First-principles data

| compound | symmetry | case | method | remark | κL along a [W/m·K] | LTC along the b-axis [W/m·K] | c-axis lattice thermal conductivity [W/m·K] | expt. |
|---|---|---|---|---|---|---|---|---|
| Sr2Cu2S3 | C2/m | at 300 K | r2SCAN | - | 2.7 | 4.5 | 2.1 | - |
| eskolaite (Cr2O3) | - | at 300 K | r²SCAN+U | - | 52 | 52 | 64 | thermal conductivity = 7.5 W/(m K) (ceramic), thermal conductivity = 0.04 W/(cm K) (solid near melting point) |
| GeSi7O16 | P3121 | at 600 K | r2SCAN | - | 2.0 | 2.0 | 3.1 | - |
| VPd2 | Immm | at 600 K | r2SCAN | metallic, and in good metals electrons carry most of the heat; by r2SCAN, their part is 45 W/(m K) at 300 K; the lattice part leaves out scattering by electrons, so may be too high | 6.7 | 4.2 | 3.2 | - |